DFT results

We ran r²SCAN+D3(BJ) on ordered Ge0.25Si0.75O2 (P3) (pressurized to 3 GPa) and found that its mean atomic volume is 15 Å^3/atom.

When CuGaCd (Pmmm) is calculated with PET-MAD-S 1.6 (machine-learned potential), the mean atomic volume is 18 Å^3/atom.